Ag2MnTeO6 (P21/c) by GGA-PBE -> heat of formation -0.7 eV/atom
cubic EuCoO₃ (Pm3̄m) by GGA-PBE -> bulk modulus B0 168 GPa
tetragonal Ba₂IrH₅ (P4/nmm) by r²SCAN -> volume per atom 16 Å^3/atom
cubic Pb₂VF₆ (Fm3̄m) by r²SCAN (remark: the magnetic order is undecided) -> max. atomic moment 1.98 μ_B, spontaneous magnetization 0.00 T, unsigned degree of spin polarisation at EF 0.0 %, FM stabilisation energy against the most favourable competing order -0.4 meV per magnetic atom
Cs2HBr (R-3m) by HSE -> theoretical bandgap energy 4.1 eV
hexagonal TbCd₂ (P6/mmm) by GGA-PBE -> heat of formation -0.3 eV/atom
cubic Na₂PbF₄ (Fd3̄m) by r²SCAN -> volume per atom 16 Å^3/atom
orthorhombic Ta₃SiN (Cmcm) by r²SCAN -> heat of formation -0.8 eV/atom